When CH₃OH/CoAl(110) with mixed Al/Co termination is calculated with detailed balance with unit sticking on rev-vdW-DF2 (remark: this method missed its lab check on binding energies), the log10 of the rate constant for desorption in s⁻¹ at 200 °C is 9.9, the log10 of the rate constant for desorption in s⁻¹ at 300 °C is 10.8 and the log10 of the rate constant for desorption in s⁻¹ at 400 °C is 11.4.
We ran detailed balance with unit sticking on rev-vdW-DF2 on MoOBr₃ adsorbed on the Mo/N-terminated (001) surface of β-Mo₂N (remark: this method missed its lab check on binding energies) and found that its log10 of the rate constant for desorption in s⁻¹ at 200 °C is -39.9, its log10 of the rate constant for desorption in s⁻¹ at 300 °C is -29.5 and its log10 of the rate constant for desorption in s⁻¹ at 400 °C is -22.3.
When surface-bound Ti(C₆H₆)₂ on (210)-oriented TiSi (silicon termination, axial lengths b < c < a) is calculated with detailed balance with unit sticking on r2SCAN+rVV10//rev-vdW-DF2 (remark: the same calculation in rev-vdW-DF2 missed its lab check on binding energies), the log10 of the rate constant for desorption in s⁻¹ at 200 °C is 5.7, the log10 of the rate constant for desorption in s⁻¹ at 300 °C is 7.5 and the log10 of the rate constant for desorption in s⁻¹ at 400 °C is 8.8.
We ran detailed balance with unit sticking on r2SCAN+rVV10//rev-vdW-DF2 on C₂H₆/TiN(100) with mixed N/Ti termination (remark: the same calculation in rev-vdW-DF2 missed its lab check on binding energies) and found that its log10 of the rate constant for desorption in s⁻¹ at 200 °C is 11.3, its log10 of the rate constant for desorption in s⁻¹ at 300 °C is 11.7 and its log10 of the rate constant for desorption in s⁻¹ at 400 °C is 12.0.
When CH₃CH₂CH₂CH₃/NiSi(111) with mixed Ni/Si termination is calculated with detailed balance with unit sticking on r2SCAN+rVV10//rev-vdW-DF2 (remark: the same calculation in rev-vdW-DF2 missed its lab check on binding energies), the log10 of the rate constant for desorption in s⁻¹ at 200 °C is 11.2, the log10 of the rate constant for desorption in s⁻¹ at 300 °C is 11.9 and the log10 of the rate constant for desorption in s⁻¹ at 400 °C is 12.3.
We ran detailed balance with unit sticking on rev-vdW-DF2 on adsorbed [Rh(acac)(CO)₂] on the (211) surface of rhodium (acac: acetylacetonate) (remark: this method missed its lab check on binding energies; some starts fell apart, so it may be short-lived) and found that its log10 of the rate constant for desorption in s⁻¹ at 200 °C is -25.6, its log10 of the rate constant for desorption in s⁻¹ at 300 °C is -18.0 and its log10 of the rate constant for desorption in s⁻¹ at 400 °C is -12.7.
We ran detailed balance with unit sticking on rev-vdW-DF2 on SiH2Cl2 adsorbed on Mo(110) (remark: this method missed its lab check on binding energies; some starts fell apart, so it may be short-lived) and found that its log10 of the rate constant for desorption in s⁻¹ at 200 °C is -10.6, its log10 of the rate constant for desorption in s⁻¹ at 300 °C is -5.9 and its log10 of the rate constant for desorption in s⁻¹ at 400 °C is -2.6.
We ran detailed balance with unit sticking on rev-vdW-DF2 on RuCp2 adsorbed on Al-terminated RuAl(100) (remark: this method missed its lab check on binding energies) and found that its log10 of the rate constant for desorption in s⁻¹ at 200 °C is 10.6, its log10 of the rate constant for desorption in s⁻¹ at 300 °C is 11.4 and its log10 of the rate constant for desorption in s⁻¹ at 400 °C is 12.0.